* baddeleyite-type hafnia, (La_Hf + Zr_Hf) complex, charge -1, atom: Hf with 7 O at 2.04 to 2.25 Å, 3.4 Å from the defect: r²SCAN ground-state Bader charge of Hf 2.63 e, Bader charge difference Δq of Hf (defective minus pristine crystal) -0.02 e